Calculated properties

mBJ predicts that ZnIn2SnN4 in Pm, #6 has a calculated minimum direct gap minus fundamental gap with the modified Becke–Johnson potential of 0.00 eV.
r2SCAN+rVV10 gives MnSb4 in P2_1/c, #14 a largest local moment of 4.13 Bohr magnetons, a μ_0M_s of 0.00 T, an abs(P(EF)) of 0.0 % and a min(E_non-FM) − EFM of -11 meV per magnetic atom.
r²SCAN predicts that L21-Ni2TiAl has a ΔHf of -0.64 eV/atom.
r2SCAN+rVV10 gives Tl4GeTe4 in P-42_1c, #114 a ρ of 7.01 g/cm3, an energy relative to the most stable decomposition products of 57 meV/atom and an atomization energy per atom of 2.84 eV/atom.